Calculated properties

Calculations on a Ga vacancy near the interface of Al2O3 on Ga-terminated GaAs(001) (3.2 Å into the GaAs from interface 1, the upper cation-terminated (001) face of GaAs against Al2O3, at a site bonded to 4 As) with DFT-HSE06 (remark: one site in one model; this method missed its lab check) yield an isotropic 75As hyperfine parameter at the most spin-polarized atom in charge state -2 of 398.7 MHz. Calculations on the reaction MoCp2* + H* → Mo(Cp)* + CpH* on Si-terminated hexagonal MoSi2(10-11) with r2SCAN+rVV10//rev-vdW-DF2 (remark: this method puts whole depositions too far uphill; the surface itself rearranges) yield a reaction energy with each species adsorbed separately of -0.12 eV. With DFT-HSE06, we obtain for oxygen vacancy near the HfSiO$_4$/Si(001) interface (interface 1: HfSiO$_4$ on upper Si(001) face, distance into amorphous HfSiO$_4$: 0.8 Å, nearest neighbors of site: 2 Si) (remark: one site in one model; a nearby site is lower; a lower state of another sort isn't counted; a lower structure may be missing; this method missed its lab check) an effective correlation energy U for defect charge q = +1 of -0.58 eV. With PBEsol (partly with r2SCAN force constants) + T-matrix and Boltzmann transport, we obtain for Gd on Ga's site in ZnInGaO4 (space group R3m) (ordered model, neutral, 1e20 defects/cm³) (remark: the same calculation in r2SCAN missed its lab check; the real, disordered material conducts heat much less well) an average inverse relaxation time for phonon-defect scattering at 0.5 THz of 0.018 ns⁻¹, an average inverse relaxation time for phonon-defect scattering at 1 THz of 0.41 ns⁻¹, an average inverse relaxation time for phonon-defect scattering at 1.5 THz of 4.1 ns⁻¹, an average inverse relaxation time for phonon-defect scattering at 2 THz of 50 ns⁻¹, an average inverse relaxation time for phonon-defect scattering at 3 THz of 62 ns⁻¹ and an average inverse relaxation time for phonon-defect scattering at 4 THz of 32 ns⁻¹.